Calculated properties

PBEsol+DMFT predicts that V3As in Pm-3n (on the lattice of V3P) has a largest long-lived d-shell local moment in the paramagnetic state of 0.114 μ_B, a highest instantaneous on-site magnetic moment of the d electrons of 1.833 μ_B and a quasi-particle mass in units of the bare band mass of 1.232.
PBEsol gives the silver calcium lead bromide Ag2CaPbBr6 in R3 a cell volume per atom of 29.5 Å³/atom.
EAM (force field) gives the Zr-Pd-Pt compound Zr4PdPt in P4/mmm a cell volume per atom of 21.0 Å³/atom.
PET-MAD-S 1.6 (machine-learned potential) predicts that the silver mercury indium sulfide AgHg2InS4 in I-42m has a frequency of the lowest Γ-point optical mode (negative values denote imaginary frequencies) of 18.10 cm⁻¹.
PBEsol predicts that the barium magnesium bismuth fluoride BaMgBiF in P4/nmm (+2% biaxial strain in the (001) plane) has a frequency of the lowest Γ-point optical mode (negative values denote imaginary frequencies) of 55.84 cm⁻¹.
PET-MAD-S 1.6 (machine-learned potential) predicts that Cs2ThBr5I in I4mm has a formation energy of -2.16 eV/atom.
r2SCAN+D3(BJ) gives the cadmium scandium indium oxide Cd2Sc3InO8 in R-3m (-3.6% biaxial strain in the (0001) plane, other dimensions held) (remark: without LO-TO splitting) a highest optical phonon frequency at Γ of 700 cm⁻¹.
PBEsol predicts that the sodium gold oxide NaAuO2 in C2/m has a cell length a of 6.630 Å, a unit-cell parameter b of 3.017 Å, a lattice constant c of 6.147 Å, a density ρ of 7.786 g cm⁻³, an avg. NN distance rNN of 2.106 Å and a cell angle beta (conventional cell) of 119.1 degrees.
AK13 predicts that 6H-PbI2 in P3m1 has a calculated minimum direct band gap of 3.523 eV. As measured, PbI2 (P-3m1) has a band gap of 2.55 eV.
PET-MAD-S 1.6 (machine-learned potential) gives ordered Ge0.7Sn0.3 in Imm2 a ΘD (elastic) of 253.8 K.
PBEsol+SOC gives cubic Mn2FeGa (-3% biaxial strain in the (001) plane, other dimensions held) (remark: doubtful) an average DOS within approximately ±0.2 eV of the Fermi level of 0.928 states/eV per atom, a maximum local spin moment of 2.672 μ_B and a largest absolute orbital contribution to an atom's magnetic moment of 0.031 μ_B.
WC gives Mg3STe2 in P-3m1 a mh* (harmonic average over directions) of 0.321 mₑ.